Calculated properties

Experimentally, In2Se (phase not stated) at ambient pressure has a density of 6.17 g/cm³. DFT (r2SCAN) gives orthorhombic indium(I) selenide (In2Se) in Pnnm (under 4 GPa) a lattice constant a of 11.17 Å, a lattice constant b of 14.89 Å, a lattice constant c of 3.727 Å, a density of 6.615 g/cm³, a mean distance to the nearest neighbour of 2.763 Å and a shortest distance from In to another atom of 2.715 Å.

DFT (r2SCAN) predicts that tetragonal GaBAs2 in P-4m2 has a volume of 18 Å³/atom.

PET-OMat-S (machine-learned potential) gives tetragonal Mg2Ni8ZnAu in P-4m2 a volume of 13 Å³/atom.

r²SCAN+rVV10 gives Sr2NiCu in P63/mmc an energy of formation of 0.0 eV/atom.